a (1 0 1)-oriented Sr₂Ag surface (No. 140) (d_slab = 15.8 Å) was studied in PET-MAD-S 1.6 (machine-learned potential), where its surface energy per unit area equals 0.5 J/m2.
Within HSE06, S substituting for O (6-fold site) in orthorhombic La2CoO4 (Cmce) (1 in 16) (remark: doubtful: the cell isn't fully relaxed) is found to have a total magnetic moment per cell of 10 Bohr magnetons and a largest atomic spin magnetic moment of 2.652 Bohr magnetons.
Within r2SCAN+D3(BJ), Ag2IrBr6 (R-3) is found to have a unit-cell parameter a of 6.844 Å, a c-axis length of 17.34 Å, a density of 6.285 g/cm³, a mean nearest-neighbour (NN) spacing of 2.556 Å and an average distance d_avg from Ag to the 6 nearest atoms of 2.818 Å.
Within vdW-DF-C09, Ti₄AlCNO (No. 44) is found to have a near-Fermi-level density of states (DOS, window half-width ≈ 0.4 eV) of 0.310 states/eV per atom.
The point defect Cl_{P} in Ti₅SbP₂ (No. 140) (12.5% Cl substitution) was studied in rMS-RPBEl, where its near-Fermi-level density of states (DOS, window half-width ≈ 0.4 eV) equals 0.586 states/eV per atom.
Within SG4, a (0 0 1)-oriented TaNb₂O₆ surface (No. 136) (d_slab = 17.5 Å) is found to have a near-Fermi-level density of states (DOS, window half-width ≈ 0.2 eV) of 0.346 states/eV per atom.
Within MS-PBEl, a (010) film of Sc6SiSe5 (about 12 Å thick ({110} on the underlying cubic axes)) is found to have a near-Fermi-level density of states (DOS, window half-width ≈ 0.2 eV) of 0.558 states/eV per atom.
Within BLYP, the point defect Al_{Ni} in MnNiSn (No. 216) (site fraction 1/8) (remark: doubtful) is found to have a near-Fermi-level density of states (DOS, window half-width ≈ 0.4 eV) of 0.456 states/eV per atom.
Within HSE06, SrZnSn (No. 194) is found to have a near-Fermi-level density of states (DOS, window half-width ≈ 0.4 eV) of 0.192 states/eV per atom.
CoPtPdNi₅ (No. 123) was studied in r2SCAN, where its cell volume per atom equals 12 A^3/atom.
MnRe₅Cd₂Ge₄ (No. 65) was studied in HSE06 (remark: not the ground state), where its computed VBM–CBM gap equals 0.0 eV.
a (1 1 0)-oriented VNbO₄ surface (No. 15) (d_slab = 8.8 Å) was studied in r2SCAN+D3(BJ)-ATM, where its surface energy per unit area equals 1.4 J/m2.